Computed values

Crystal & Case & Method & Remark & Δ_rH(298 K) [eV] \\
\hline
reaction Ru(acac)2(CO)2(g) + 25/3 O3(g) → Ru(s) + 12 CO2(g) + 7 H2O(g) & acac: acetylacetonate & ωB97M-V with measured sublimation enthalpies & this method missed its lab check & -69.84 \\
reaction 3 RhF6(g) + 17/2 SiH4(g) → Rh3Si4(s) + 9/2 SiF4(g) + 17 H2(g) & - & CCSD(T) with measured sublimation enthalpies and rev-vdW-DF2's formation energy of the solid & - & -62.90 \\
reaction Ni(acac)2(g) → Ni(s) + 3 C2H4(g) + 4 CO(g) + H2(g) & acac: acetylacetonate & CCSD(T) with measured sublimation enthalpies & - & 4.68 \\
reaction 1/2 [CoCl2]2(g) + 5/6 Si3H8(g) → CoSi2(s) + 1/2 SiCl4(g) + 10/3 H2(g) & - & ωB97M(2) with measured sublimation enthalpies and rev-vdW-DF2's formation energy of the solid & the same calculation in ωB97M-V missed its lab check & -3.78 \\